Relaxed structures from a DFT study of Zr(NEtMe)4 adsorbed on 4H-SiC(0001), with one H on each top Si atom

They can include metastable forms and reference structures, such as a clean host or a free molecule. Learned potentials proposed many of the starting structures, and made any amorphous part.

A slab (C88H70N4Si76Zr), relaxed in r2SCAN+rVV10 with the first 57 atoms held:
239
Lattice="13.4033 0 0 -6.7016 11.6076 0 0 0 35" pbc="T T F"
H 0 0 5
H 5.291 0.611 5
H 10.582 1.222 5
H 2.469 1.833 5
H 7.76 2.444 5
H -0.353 3.055 5
H 4.938 3.666 5
H 10.229 4.277 5
H 2.116 4.887 5
H 7.407 5.498 5
H -0.705 6.109 5
H 4.585 6.72 5
H -3.527 7.331 5
H 1.764 7.942 5
H 7.054 8.553 5
H -1.058 9.164 5
H 4.233 9.775 5
H -3.88 10.386 5
H 1.411 10.997 5
C 0 0 6.098
C 5.291 0.611 6.098
C 10.582 1.222 6.098
C 2.469 1.833 6.098
C 7.76 2.444 6.098
C -0.353 3.055 6.098
C 4.938 3.666 6.098
C 10.229 4.277 6.098
C 2.116 4.887 6.098
C 7.407 5.498 6.098
C -0.705 6.109 6.098
C 4.585 6.72 6.098
C -3.527 7.331 6.098
C 1.764 7.942 6.098
C 7.054 8.553 6.098
C -1.058 9.164 6.098
C 4.233 9.775 6.098
C -3.88 10.386 6.098
C 1.411 10.997 6.098
Si 3.527 0.407 6.729
Si 8.818 1.018 6.729
Si 0.705 1.629 6.729
Si 5.996 2.24 6.729
Si 11.287 2.851 6.729
Si 3.175 3.462 6.729
Si 8.465 4.073 6.729
Si 0.353 4.684 6.729
Si 5.644 5.295 6.729
Si -2.469 5.906 6.729
Si 2.822 6.517 6.729
Si 8.113 7.128 6.729
Si 0 7.738 6.729
Si 5.291 8.349 6.729
Si -2.822 8.96 6.729
Si 2.469 9.571 6.729
Si -5.644 10.182 6.729
Si -0.353 10.793 6.729
Si 4.938 11.404 6.729
C 3.527 0.407 8.617
C 8.818 1.018 8.617
C 0.705 1.629 8.617
C 5.996 2.24 8.617
C 11.287 2.851 8.617
C 3.175 3.462 8.617
C 8.465 4.073 8.617
C 0.353 4.684 8.617
C 5.644 5.295 8.617
C -2.469 5.906 8.617
C 2.822 6.516 8.617
C 8.113 7.127 8.617
C 0 7.738 8.617
C 5.291 8.349 8.616
C -2.822 8.96 8.617
C 2.469 9.571 8.617
C -5.644 10.182 8.617
C -0.353 10.793 8.617
C 4.938 11.404 8.617
Si 0 0 9.246
Si 5.291 0.611 9.246
Si 10.582 1.222 9.245
Si 2.469 1.833 9.246
Si 7.76 2.443 9.245
Si -0.353 3.054 9.245
Si 4.938 3.665 9.246
Si 10.229 4.277 9.245
Si 2.116 4.887 9.245
Si 7.407 5.498 9.245
Si -0.705 6.109 9.245
Si 4.585 6.72 9.245
Si -3.527 7.331 9.245
Si 1.764 7.942 9.246
Si 7.054 8.553 9.245
Si -1.058 9.164 9.245
Si 4.233 9.774 9.245
Si -3.88 10.386 9.245
Si 1.411 10.997 9.245
C 0 0 11.13
C 5.291 0.611 11.13
C 10.582 1.221 11.128
C 2.469 1.832 11.129
C 7.76 2.443 11.129
C -0.352 3.054 11.129
C 4.938 3.665 11.129
C 10.229 4.277 11.127
C 2.116 4.887 11.129
C 7.407 5.498 11.129
C -0.705 6.109 11.129
C 4.586 6.72 11.129
C -3.527 7.331 11.129
C 1.764 7.942 11.129
C 7.054 8.553 11.129
C -1.058 9.164 11.128
C 4.233 9.774 11.129
C -3.88 10.386 11.129
C 1.411 10.996 11.129
Si 1.764 0.203 11.764
Si 7.055 0.815 11.765
Si 12.345 1.425 11.764
Si 4.233 2.036 11.764
Si 9.524 2.647 11.762
Si 1.411 3.258 11.764
Si 6.702 3.869 11.764
Si -1.411 4.48 11.763
Si 3.88 5.091 11.763
Si 9.171 5.701 11.762
Si 1.058 6.313 11.764
Si 6.349 6.924 11.763
Si -1.763 7.535 11.763
Si 3.527 8.145 11.764
Si -4.585 8.757 11.762
Si 0.705 9.367 11.764
Si 5.996 9.978 11.764
Si -2.116 10.589 11.764
Si 3.174 11.199 11.761
C 1.764 0.203 13.657
C 7.056 0.815 13.658
C 12.345 1.425 13.656
C 4.233 2.036 13.656
C 9.525 2.648 13.652
C 1.411 3.258 13.656
C 6.702 3.869 13.656
C -1.411 4.48 13.655
C 3.879 5.092 13.654
C 9.171 5.701 13.654
C 1.058 6.312 13.657
C 6.349 6.924 13.655
C -1.763 7.535 13.654
C 3.528 8.145 13.657
C -4.586 8.757 13.653
C 0.705 9.367 13.656
C 5.996 9.978 13.657
C -2.116 10.589 13.656
C 3.174 11.198 13.651
Si 0 0 14.273
Si 5.291 0.61 14.273
Si 10.579 1.219 14.268
Si 2.47 1.833 14.273
Si 7.764 2.445 14.273
Si -0.353 3.055 14.272
Si 4.937 3.667 14.27
Si 10.229 4.276 14.273
Si 2.117 4.887 14.272
Si 7.408 5.498 14.27
Si -0.706 6.109 14.273
Si 4.586 6.719 14.272
Si -3.527 7.331 14.267
Si 1.763 7.942 14.273
Si 7.055 8.552 14.272
Si -1.058 9.163 14.272
Si 4.232 9.775 14.272
Si -3.88 10.385 14.272
Si 1.412 10.995 14.271
H -0.002 0.002 15.765
H 5.288 0.607 15.764
H 10.568 1.207 15.755
H 2.47 1.833 15.764
H 7.782 2.453 15.762
H -0.35 3.059 15.762
H 4.929 3.673 15.76
H 10.228 4.276 15.764
H 2.119 4.887 15.763
H 7.409 5.498 15.761
H -0.709 6.109 15.764
H 4.588 6.716 15.763
H -3.526 7.336 15.754
H 1.763 7.942 15.763
H 7.059 8.55 15.763
H -1.061 9.162 15.764
H 4.23 9.779 15.763
H -3.879 10.381 15.763
H 1.418 10.991 15.761
H 6.191 2.383 17.374
H 11.732 2.063 17.693
H 6.232 4.858 17.779
H 8.744 5.862 17.845
H -2.938 6.213 17.792
H -4.294 8.304 17.817
H 8.272 1.086 17.855
H 10.086 2.668 17.855
H 6.825 0.086 18.046
C 6.496 2.184 18.413
C 11.031 2.522 18.391
C 9.57 6.276 18.436
C 7.366 0.943 18.451
H -1.985 3.506 18.663
C -4.125 7.744 18.74
C 6.35 4.545 18.827
H 5.555 1.993 18.962
N 7.157 3.346 18.958
H 10.54 0.626 19.279
H 5.342 4.421 19.256
H -3.293 8.217 19.265
H 6.812 5.396 19.355
H 8.388 7.835 19.366
H 7.677 0.709 19.472
C 10.846 1.635 19.61
N 9.757 5.45 19.611
H -1.545 5.712 19.629
H 11.822 1.5 20.107
Zr 8.673 3.819 20.269
C -2.409 5.727 20.313
N 9.876 2.153 20.555
H -2.407 6.701 20.823
H -2.223 4.966 21.08
H 5.625 2.945 21.164
H 9.474 0.279 21.463
C 9.801 1.299 21.725
H 6.815 1.738 21.661
C 6.118 2.498 22.028
N 7.897 4.224 22.146
H 10.78 1.202 22.219
H 9.282 5.785 22.434
H 9.1 1.703 22.456
H 5.361 1.99 22.628
C 6.829 3.552 22.858
C 8.478 5.271 22.965
H 6.089 4.291 23.21
H 7.731 6.031 23.241
H 7.235 3.085 23.773
H 8.894 4.871 23.902

A slab (C88H70N4Si76Zr), relaxed in r2SCAN+rVV10 with the first 57 atoms held:
239
Lattice="13.4033 0 0 -6.7016 11.6076 0 0 0 35" pbc="T T F"
H 0 0 5
H 5.291 0.611 5
H 10.582 1.222 5
H 2.469 1.833 5
H 7.76 2.444 5
H -0.353 3.055 5
H 4.938 3.666 5
H 10.229 4.277 5
H 2.116 4.887 5
H 7.407 5.498 5
H -0.705 6.109 5
H 4.585 6.72 5
H -3.527 7.331 5
H 1.764 7.942 5
H 7.054 8.553 5
H -1.058 9.164 5
H 4.233 9.775 5
H -3.88 10.386 5
H 1.411 10.997 5
C 0 0 6.098
C 5.291 0.611 6.098
C 10.582 1.222 6.098
C 2.469 1.833 6.098
C 7.76 2.444 6.098
C -0.353 3.055 6.098
C 4.938 3.666 6.098
C 10.229 4.277 6.098
C 2.116 4.887 6.098
C 7.407 5.498 6.098
C -0.705 6.109 6.098
C 4.585 6.72 6.098
C -3.527 7.331 6.098
C 1.764 7.942 6.098
C 7.054 8.553 6.098
C -1.058 9.164 6.098
C 4.233 9.775 6.098
C -3.88 10.386 6.098
C 1.411 10.997 6.098
Si 3.527 0.407 6.729
Si 8.818 1.018 6.729
Si 0.705 1.629 6.729
Si 5.996 2.24 6.729
Si 11.287 2.851 6.729
Si 3.175 3.462 6.729
Si 8.465 4.073 6.729
Si 0.353 4.684 6.729
Si 5.644 5.295 6.729
Si -2.469 5.906 6.729
Si 2.822 6.517 6.729
Si 8.113 7.128 6.729
Si 0 7.738 6.729
Si 5.291 8.349 6.729
Si -2.822 8.96 6.729
Si 2.469 9.571 6.729
Si -5.644 10.182 6.729
Si -0.353 10.793 6.729
Si 4.938 11.404 6.729
C 3.527 0.407 8.617
C 8.818 1.018 8.617
C 0.705 1.629 8.617
C 5.996 2.24 8.617
C 11.287 2.851 8.617
C 3.175 3.462 8.617
C 8.465 4.073 8.617
C 0.353 4.684 8.617
C 5.644 5.295 8.617
C -2.469 5.906 8.617
C 2.822 6.516 8.616
C 8.113 7.128 8.617
C 0 7.739 8.617
C 5.291 8.349 8.617
C -2.822 8.96 8.617
C 2.469 9.571 8.617
C -5.644 10.182 8.617
C -0.353 10.793 8.617
C 4.938 11.404 8.617
Si 0 0 9.245
Si 5.291 0.611 9.245
Si 10.582 1.222 9.245
Si 2.469 1.833 9.246
Si 7.76 2.444 9.245
Si -0.353 3.055 9.245
Si 4.938 3.666 9.246
Si 10.229 4.277 9.245
Si 2.116 4.888 9.245
Si 7.407 5.498 9.245
Si -0.706 6.11 9.246
Si 4.585 6.72 9.245
Si -3.527 7.331 9.246
Si 1.764 7.942 9.245
Si 7.054 8.553 9.245
Si -1.058 9.164 9.246
Si 4.233 9.775 9.245
Si -3.88 10.386 9.245
Si 1.411 10.997 9.245
C 0 0 11.129
C 5.291 0.612 11.129
C 10.582 1.223 11.129
C 2.469 1.833 11.129
C 7.759 2.444 11.129
C -0.353 3.055 11.128
C 4.938 3.666 11.13
C 10.229 4.277 11.128
C 2.116 4.888 11.129
C 7.407 5.498 11.129
C -0.706 6.11 11.129
C 4.585 6.72 11.129
C -3.527 7.332 11.129
C 1.764 7.942 11.127
C 7.054 8.553 11.129
C -1.058 9.164 11.129
C 4.232 9.775 11.129
C -3.88 10.386 11.129
C 1.411 10.997 11.128
Si 1.764 0.204 11.765
Si 7.054 0.814 11.764
Si 12.345 1.426 11.763
Si 4.233 2.037 11.764
Si 9.523 2.648 11.762
Si 1.411 3.258 11.763
Si 6.702 3.869 11.765
Si -1.411 4.481 11.764
Si 3.879 5.091 11.764
Si 9.171 5.702 11.763
Si 1.058 6.314 11.764
Si 6.349 6.924 11.762
Si -1.763 7.536 11.766
Si 3.526 8.145 11.762
Si -4.585 8.757 11.763
Si 0.707 9.367 11.762
Si 5.996 9.979 11.763
Si -2.116 10.59 11.763
Si 3.175 11.201 11.763
C 1.763 0.204 13.659
C 7.054 0.814 13.656
C 12.345 1.426 13.655
C 4.232 2.037 13.657
C 9.523 2.649 13.654
C 1.41 3.258 13.654
C 6.701 3.869 13.658
C -1.411 4.481 13.656
C 3.879 5.091 13.656
C 9.17 5.702 13.655
C 1.058 6.314 13.655
C 6.35 6.924 13.654
C -1.763 7.537 13.659
C 3.526 8.145 13.653
C -4.585 8.757 13.655
C 0.709 9.367 13.651
C 5.996 9.978 13.655
C -2.116 10.591 13.654
C 3.175 11.202 13.655
Si 13.402 0 14.272
Si 5.291 0.61 14.272
Si 10.581 1.224 14.269
Si 2.468 1.834 14.273
Si 7.76 2.443 14.272
Si -0.353 3.055 14.272
Si 4.937 3.666 14.273
Si 10.229 4.277 14.271
Si 2.113 4.888 14.27
Si 7.407 5.499 14.272
Si -0.705 6.111 14.273
Si 4.585 6.721 14.268
Si -3.528 7.331 14.271
Si 1.764 7.942 14.275
Si 7.055 8.553 14.271
Si -1.053 9.168 14.274
Si 4.231 9.774 14.27
Si -3.878 10.385 14.272
Si 1.412 10.994 14.269
H 13.397 -0.001 15.764
H 5.29 0.61 15.764
H 10.582 1.237 15.758
H 2.468 1.837 15.764
H 7.763 2.438 15.764
H -0.351 3.054 15.763
H 4.935 3.667 15.765
H 10.23 4.278 15.763
H 2.102 4.883 15.759
H 7.407 5.502 15.763
H -0.702 6.107 15.762
H 4.591 6.72 15.758
H -3.542 7.326 15.76
H 1.765 7.941 15.769
H 7.058 8.552 15.761
H -1.027 9.188 15.76
H 4.226 9.765 15.758
H -3.877 10.382 15.764
H 1.41 10.986 15.76
H -2.053 8.151 17.372
H 4.177 11.217 17.518
H 5.124 8.321 17.611
H -1.823 10.471 17.708
H 7.076 -0.001 17.8
H 9.208 0.044 17.849
H 2.909 5.249 17.762
H -0.109 4.957 17.922
H 3.673 6.813 17.965
H -0.895 7.023 18.078
H 5.87 9.848 18.078
C -1.41 7.97 18.246
C 3.392 11.19 18.285
H 1.237 3.93 18.415
N -0.464 9.049 18.441
C 3.061 6.068 18.477
C 5.431 8.927 18.465
C -1.164 10.311 18.581
N 3.102 9.849 18.733
C -0.216 11.488 18.711
C 0.435 4.57 18.787
H 5.936 0.81 18.874
N 1.817 6.656 18.922
H 6.212 8.389 19.006
H 10.433 0.219 19.118
H -2.087 7.847 19.109
Zr 1.455 8.682 19.164
H 3.651 5.66 19.316
H -0.245 3.944 19.369
C 4.248 9.222 19.383
H -1.836 10.279 19.457
C 0.979 5.712 19.644
H 0.465 11.36 19.561
H 3.92 8.275 19.848
H 0.132 6.257 20.081
H 4.598 9.849 20.22
H 1.535 5.286 20.497
H -0.816 8.266 21.075
N 1.15 8.992 21.186
H 2.862 10.112 21.558
C -0.081 8.572 21.825
C 2.097 9.57 22.122
H 3.32 7.813 22.438
H -0.529 9.394 22.403
H 0.053 7.725 22.513
H 1.584 10.323 22.745
C 2.779 8.552 23.034
H 2.055 8.019 23.652
H 3.49 9.043 23.702

A slab (C88H70N4Si76Zr), relaxed in r2SCAN+rVV10 with the first 57 atoms held:
239
Lattice="13.4033 0 0 -6.7016 11.6076 0 0 0 35" pbc="T T F"
H 0 0 5
H 5.291 0.611 5
H 10.582 1.222 5
H 2.469 1.833 5
H 7.76 2.444 5
H -0.353 3.055 5
H 4.938 3.666 5
H 10.229 4.277 5
H 2.116 4.887 5
H 7.407 5.498 5
H -0.705 6.109 5
H 4.585 6.72 5
H -3.527 7.331 5
H 1.764 7.942 5
H 7.054 8.553 5
H -1.058 9.164 5
H 4.233 9.775 5
H -3.88 10.386 5
H 1.411 10.997 5
C 0 0 6.098
C 5.291 0.611 6.098
C 10.582 1.222 6.098
C 2.469 1.833 6.098
C 7.76 2.444 6.098
C -0.353 3.055 6.098
C 4.938 3.666 6.098
C 10.229 4.277 6.098
C 2.116 4.887 6.098
C 7.407 5.498 6.098
C -0.705 6.109 6.098
C 4.585 6.72 6.098
C -3.527 7.331 6.098
C 1.764 7.942 6.098
C 7.054 8.553 6.098
C -1.058 9.164 6.098
C 4.233 9.775 6.098
C -3.88 10.386 6.098
C 1.411 10.997 6.098
Si 3.527 0.407 6.729
Si 8.818 1.018 6.729
Si 0.705 1.629 6.729
Si 5.996 2.24 6.729
Si 11.287 2.851 6.729
Si 3.175 3.462 6.729
Si 8.465 4.073 6.729
Si 0.353 4.684 6.729
Si 5.644 5.295 6.729
Si -2.469 5.906 6.729
Si 2.822 6.517 6.729
Si 8.113 7.128 6.729
Si 0 7.738 6.729
Si 5.291 8.349 6.729
Si -2.822 8.96 6.729
Si 2.469 9.571 6.729
Si -5.644 10.182 6.729
Si -0.353 10.793 6.729
Si 4.938 11.404 6.729
C 3.527 0.407 8.617
C 8.818 1.018 8.617
C 0.705 1.629 8.617
C 5.996 2.24 8.617
C 11.287 2.851 8.617
C 3.175 3.462 8.617
C 8.465 4.073 8.617
C 0.353 4.683 8.617
C 5.644 5.295 8.617
C -2.469 5.905 8.617
C 2.822 6.516 8.617
C 8.112 7.127 8.617
C 0 7.738 8.617
C 5.29 8.349 8.617
C -2.822 8.96 8.617
C 2.469 9.571 8.617
C -5.644 10.182 8.617
C -0.353 10.793 8.617
C 4.938 11.404 8.617
Si 0 0 9.245
Si 5.291 0.611 9.245
Si 10.581 1.222 9.246
Si 2.469 1.833 9.245
Si 7.759 2.443 9.245
Si -0.353 3.054 9.246
Si 4.938 3.666 9.246
Si 10.229 4.276 9.246
Si 2.116 4.887 9.246
Si 7.407 5.498 9.246
Si -0.705 6.109 9.245
Si 4.585 6.72 9.246
Si -3.527 7.331 9.245
Si 1.763 7.942 9.246
Si 7.054 8.553 9.245
Si -1.058 9.164 9.245
Si 4.232 9.774 9.245
Si -3.88 10.386 9.245
Si 1.411 10.996 9.246
C 0 0 11.129
C 5.291 0.611 11.129
C 10.581 1.221 11.129
C 2.469 1.833 11.128
C 7.759 2.443 11.129
C -0.353 3.054 11.129
C 4.938 3.666 11.129
C 10.229 4.276 11.129
C 2.116 4.887 11.129
C 7.407 5.498 11.129
C -0.705 6.109 11.129
C 4.585 6.72 11.129
C -3.528 7.331 11.128
C 1.763 7.942 11.13
C 7.054 8.553 11.128
C -1.058 9.163 11.129
C 4.232 9.774 11.129
C -3.88 10.386 11.128
C 1.411 10.996 11.13
Si 1.763 0.204 11.763
Si 7.054 0.814 11.764
Si 12.345 1.425 11.764
Si 4.232 2.036 11.763
Si 9.523 2.647 11.763
Si 1.411 3.258 11.764
Si 6.702 3.869 11.764
Si -1.411 4.48 11.764
Si 3.88 5.091 11.764
Si 9.17 5.702 11.764
Si 1.058 6.312 11.763
Si 6.349 6.923 11.763
Si -1.764 7.534 11.763
Si 3.527 8.145 11.764
Si -4.586 8.757 11.762
Si 0.705 9.367 11.765
Si 5.996 9.978 11.763
Si -2.116 10.589 11.762
Si 3.174 11.2 11.764
C 1.763 0.204 13.655
C 7.055 0.814 13.656
C 12.345 1.424 13.656
C 4.232 2.036 13.654
C 9.523 2.646 13.654
C 1.411 3.258 13.656
C 6.702 3.869 13.657
C -1.411 4.479 13.656
C 3.88 5.09 13.657
C 9.17 5.702 13.656
C 1.058 6.312 13.655
C 6.349 6.923 13.655
C -1.765 7.533 13.653
C 3.527 8.145 13.656
C -4.586 8.758 13.653
C 0.704 9.367 13.658
C 5.996 9.978 13.656
C -2.116 10.589 13.653
C 3.174 11.2 13.656
Si 5.29 0.61 14.27
Si 10.581 1.222 14.273
Si 2.47 1.832 14.273
Si 7.76 2.442 14.273
Si -0.352 3.054 14.272
Si 4.938 3.664 14.273
Si 10.228 4.275 14.27
Si 2.116 4.887 14.273
Si 7.407 5.498 14.273
Si -0.705 6.109 14.27
Si 4.586 6.72 14.273
Si -3.528 7.333 14.272
Si 1.764 7.941 14.272
Si 7.054 8.552 14.27
Si -1.062 9.161 14.272
Si 4.233 9.774 14.273
Si -3.88 10.386 14.27
Si 1.411 10.996 14.273
Si -6.701 11.606 14.272
H 5.288 0.613 15.759
H 10.581 1.224 15.764
H 2.471 1.829 15.764
H 7.76 2.442 15.764
H -0.35 3.052 15.762
H 4.938 3.662 15.764
H 10.225 4.268 15.759
H 2.113 4.888 15.764
H 7.409 5.5 15.765
H -0.699 6.109 15.761
H 4.587 6.721 15.763
H -3.532 7.347 15.761
H 1.766 7.939 15.763
H 7.053 8.546 15.759
H -1.08 9.153 15.762
H 4.234 9.774 15.764
H -3.876 10.39 15.759
H 1.415 10.997 15.764
H -6.699 11.605 15.763
H -0.476 10.666 17.422
H -1.578 4.171 17.669
H 9.885 5.738 17.658
H -1.994 6.605 17.733
H 0.139 8.229 17.668
H 7.602 9.721 17.816
H -4.081 9.399 17.995
H -2.795 11.369 17.998
H 5.053 1.073 18.301
C -2.652 5.945 18.31
C -5.049 9.329 18.503
C -0.791 10.709 18.477
C 4.753 0.072 18.616
C -1.918 4.637 18.597
H 8.142 8.271 18.674
C -0.028 8.446 18.734
N -1.115 9.383 18.946
H 0.085 11.099 19.027
H 10.843 3.921 19.11
H -1.045 4.822 19.227
H -0.236 7.478 19.22
H 0.924 8.808 19.154
H 8.346 5.863 19.449
N -3.092 6.653 19.495
H -4.984 11.196 19.571
H 4.407 0.124 19.651
C -5.059 10.119 19.801
C 9.181 6.026 20.15
Zr -2.428 8.462 20.241
H 7.365 9.988 20.292
H 9.425 5.054 20.6
N -3.996 9.738 20.709
H 8.804 6.665 20.957
H 0.312 10.03 21.151
H -1.126 10.831 21.792
H -4.057 11.537 21.83
C -4.122 10.445 21.968
N -1.509 8.124 22.065
C -0.237 10.254 22.066
H -2.462 6.254 22.256
H -5.09 10.243 22.451
H -3.336 10.143 22.663
H 0.389 10.89 22.693
C -1.784 6.908 22.808
C -0.609 8.983 22.808
H -0.865 6.336 23.005
H 0.312 8.433 23.065
H -2.245 7.126 23.784
H -1.072 9.248 23.775
